{"compound": "free-standing (100) slab of tetragonal (P42/nmc) ZrO₂ with 8 cation layers", "system": "hkl for a 3.6 × 3.6 × 5.2 Å cell, surface substitution of 1 × (2 N for 3 O) per 37 Å² cell per side", "method": "LDA on r²SCAN+rVV10 geometries", "remark": "not checked against measurements; it may have no barrier to the lower form; only metastable", "surface energy σ (mean of both faces, relative to the crystal and free NH3 and H2O at 0 K) [J m-2]": 3.56, "E − E_ref (ref.: bulk monoclinic P21/c with isolated NH₃ and H₂O at 0 K) [meV per cation]": 1093.7, "absolute electrostatic potential energy difference between the vacuum regions on either side of the slab [eV]": 0.00}
{"compound": "a free-standing (-111) film of 8 cation layers cut from monoclinic (P21/c) Hf0.5Zr0.5O2", "system": "Hf and Zr in alternate planes, bare", "method": "one-shot HSE06 on r²SCAN+rVV10 orbitals and geometries", "remark": "not checked against measurements", "surface energy σ (mean of both faces) [J m-2]": 1.08, "E_rel (reference: bulk monoclinic P21/c) [meV per cation]": 185.3}
{"compound": "M-phase (P21/c) HfO₂ (001) film with 6 layers of metal ions and vacuum on both sides", "system": "NH groups replacing surface oxygen one for one, 2 per 26 Å² on each face", "method": "LDA on r²SCAN+rVV10 geometries", "remark": "not checked against measurements", "surface energy σ (mean of both faces, relative to the crystal and free NH3 and H2O at 0 K) [J m-2]": 3.06, "E − E_ref (ref.: bulk monoclinic P21/c with isolated NH₃ and H₂O at 0 K) [meV per cation]": 838.8, "reaction energy relative to the bare film per O replaced by NH, with NH₃ consumed and H₂O released (negative if favorable) [eV]": 0.881}